Simulation summary

1. RhNi3, (100) film, approximately 8 Å in thickness, {0001}-oriented in the parent hexagonal frame, iron in place of the outermost nickel: r2SCAN DOS near EF (about ±0.2 eV) 0.829 states/eV per atom, spin polarization ratio near the Fermi energy -61.09 %, maximum site-projected spin moment 3.086 Bohr magnetons
2. orthorhombic TaRh2(001) surface (Pnma, #62), slab thickness = 8.2 Å: PBEsol computed band gap Eg 0.00 eV
3. monoclinic Ba2Cu3AgO4 (C2/m, #12): MS2 (remark: doubtful: it includes the strain energy of another functional's geometry) mixing enthalpy with respect to I41/amd BaCu2O2 and I41/amd BaAg2O2 -3.658 meV per atom
4. orthorhombic Gd3Ni3Al2Ga (Amm2, #38): WC magnetic moment 2.37 μB/atom
5. orthorhombic TaNiSi(100) surface (Pnma, #62), slab thickness = 9.2 Å: r2SCAN mean nearest-neighbour distance 2.372 angstrom, z_max − z_min of the slab's atomic positions 8.817 angstrom, shortest interatomic distance 2.205 angstrom
6. SrMgAu5 (I-4m2), (100) surface, 14.3 Å film: PBEsol computed band gap Eg 0.00 eV
7. rhombohedral AgSb2Te4 (R-3m, #166), sheet, 2L: rVV10 vacuum work function 5.04 eV
8. hexagonal Y3PtAu2In3 (P-62m, #189): MACE-MPA-0 (machine-learned potential) (remark: without LO-TO splitting) highest optical phonon frequency at Γ 151 1/cm
9. orthorhombic HfMo11Ge4 (Immm, #71), two solute atoms near each other: HSE12 (remark: doubtful: it includes the strain energy of another functional's geometry) E_int of the pair (< 0 for attraction) 0.483 eV
10. Mg14Ge5O24 (Pbam), neutral O vacancy (site 3 of 9), 86-atom cell: vdW-DF computed max. energy gap near EF 2.696 eV, computed occupied-unoccupied gap 2.696 eV
11. Ag7In6 (R-3m): HSE06 (remark: doubtful) DOS near EF (about ±0.4 eV) 0.302 states/eV per atom
12. Ru4Ir4Co, (100) film, about 8 Å thick (on the ordered crystal's own axes), with Pt for the outermost Ir: LDA (remark: doubtful) vacuum work function 4.91 eV